Calculated properties

Fe3Co2 in R-3m by r2SCAN -> volume 11.4 Å³/atom